Calculated properties

When ordered PdSe0.5S1.5 in P21, monoclinic is calculated with r2SCAN+rVV10 (remark: doubtful: it includes the strain energy of another functional's geometry), the E_f is -0.36 eV per atom. We ran r²SCAN on cobalt metaborate (CoB2O4) in C2/c, monoclinic (remark: not the ground state) and found that its E_f is -2.15 eV per atom. We ran GGA-PBEsol on Al2InN3 in Imm2, orthorhombic and found that its E_f is -0.94 eV per atom. When LaNb2Al4 in I4/mmm is calculated with HSE (remark: doubtful: it includes the strain energy of another functional's geometry), the E_f is -0.44 eV per atom. We ran rVV10 on Ti2NbTeSe5 in Cm, monoclinic and found that its E_f is -0.89 eV per atom. When ZnCd5Be2S4Te4 in Cm is calculated with HSE, the E_f is -0.65 eV per atom. When a sheet of PbInClI2 in Cmcm, orthorhombic (1 layer) is calculated with DFT-LDA (remark: doubtful: it includes the strain energy of another functional's geometry), the E_f is -0.83 eV per atom. When Cu3VSSe3 in R3m is calculated with GGA-PBEsol, the E_f is -0.51 eV per atom. When AlB2-type BaGa2 in P6/mmm is calculated with TM (remark: doubtful: it includes the strain energy of another functional's geometry), the E_f is -0.48 eV per atom. We ran MACE-MPA-0 (machine-learned potential) on Ti2NbSn in Cmcm and found that its E_f is -0.32 eV per atom. When MgBe2P2 in P-3m1 is calculated with r²SCAN, the E_f is -0.58 eV per atom. We ran SCAN+rVV10 on ordered Sn0.75Si0.25O2 in C222, orthorhombic (remark: doubtful: it includes the strain energy of another functional's geometry) and found that its E_f is -2.02 eV per atom. When Cs2GeF2Cl4 in I4/mmm, tetragonal is calculated with r²SCAN, the E_f is -2.09 eV per atom. When Sr2AuN in R3m is calculated with optB88-vdW (remark: doubtful: it includes the strain energy of another functional's geometry), the E_f is -0.97 eV per atom. When ThP2S6 in P42/m, tetragonal is calculated with r²SCAN, the E_f is -1.03 eV per atom. We ran r²SCAN on Bi2AsS2 in C2/m, monoclinic and found that its E_f is -0.29 eV per atom.